DFT results

When an O atom (bonded to 1 In and 2 Ga; 2.55 Å from the defect) at an O vacancy holding one H (charge -1; as H on metal; the missing O was bonded to 2 In and 1 Zn; nearest metals Zn at 1.4 Å, Ga at 1.5 Å, In at 2.4 Å, Zn at 2.9 Å and Zn at 3.5 Å) in a-InGaZnO4 obtained at a quenching rate of 3 K ps⁻¹ is calculated with r2SCAN (remark: not checked against measurements; a learned potential made the glass; metals trap two of the electrons, and in HSE06 such forms are almost never as stable as charge +1; without the cell's charged background, about 0.2 eV higher per unit of positive charge; with the core hole its sign may differ), the O 1s XPS binding energy shift (initial-state approximation) referenced to the mean of all O sites in the defect-free film is -0.18 eV and the defect-induced initial-state shift in the O 1s binding energy of the same atom is 0.09 eV.